When F atom elimination from IrOF3 upon gas-phase electron capture to leave the IrOF2⁻ anion is calculated with PBE0-D3(BJ)//ωB97X-D3(BJ) (remark: not checked against measurements), the thermochemical threshold Eth(0 K) is -0.03 eV. When the gas-phase dissociative electron attachment e⁻ + SiHBrI → SiHBr⁻ + I is calculated with ωB97M-V//ωB97X-D3(BJ) (remark: not checked against measurements), the thermochemical threshold Eth(0 K) is 0.51 eV. We ran ωB97M-V//ωB97X-D3(BJ) on the gas-phase dissociative electron attachment e⁻ + Fe(CO)4(NCMe) → Fe(CO)4⁻ + MeCN (NCMe: acetonitrile) (remark: not checked against measurements; the double hybrid and the other functionals disagree) and found that its thermochemical threshold Eth(0 K) is -1.07 eV. We ran B2GP-PLYP-D3(BJ)//ωB97X-D3(BJ) on the gas-phase dissociative electron attachment e⁻ + Mg(vinyl)2 → Mg(vinyl) + C2H3⁻ (remark: not checked against measurements) and found that its thermochemical threshold Eth(0 K) is 2.44 eV. When the reaction VBr4(g) + e⁻ → VBr3⁺(g) + Br(g) + 2e⁻ is calculated with CCSD(T)//ωB97X-D3(BJ) (remark: not checked against measurements; some of this molecule's thresholds have a large triples correction), the thermochemical threshold Eth(0 K) is 11.29 eV. When the reaction HfF(NH3)(g) + e⁻ → Hf(NH3)⁺(g) + F(g) + 2e⁻ is calculated with PBE0-D3(BJ)//ωB97X-D3(BJ) (remark: not checked against measurements), the thermochemical threshold Eth(0 K) is 12.34 eV. We ran r²SCAN-D4//ωB97X-D3(BJ) on the gas-phase ion-pair formation e⁻ + CHF2Br → CHFBr⁺ + F⁻ + e⁻ (remark: not checked against measurements) and found that its thermochemical threshold Eth(0 K) is 10.01 eV. We ran ωB97M-V//ωB97X-D3(BJ) on the gas-phase reaction e + ReF6 → ReF5 + F⁺ + 2e (remark: not checked against measurements) and found that its thermochemical threshold Eth(0 K) is 21.26 eV. When the gas-phase ion-pair formation e⁻ + IrI3 → IrI2⁺ + I⁻ + e⁻ is calculated with PBE0-D3(BJ)//ωB97X-D3(BJ) (remark: not checked against measurements; a ground state's spin is unsure), the thermochemical threshold Eth(0 K) is 7.46 eV. We ran B2GP-PLYP-D3(BJ)//ωB97X-D3(BJ) on ion-pair production in the gas phase (e + CH2FCHF2 → CH2FCF2⁺ + H⁻ + e) (parent molecule: 1,1,2-trifluoroethane) (remark: not checked against measurements) and found that its thermochemical threshold Eth(0 K) is 12.03 eV. We ran PBE0-D3(BJ)//ωB97X-D3(BJ) on ion-pair production in the gas phase (e + GaHI → GaH⁺ + I⁻ + e) (remark: not checked against measurements) and found that its thermochemical threshold Eth(0 K) is 7.25 eV. We ran B2GP-PLYP-D3(BJ)//ωB97X-D3(BJ) on dissociative electron attachment to gas-phase AsH2Cl yielding Cl⁻ and AsH2 (remark: not checked against measurements) and found that its thermochemical threshold Eth(0 K) is -0.44 eV.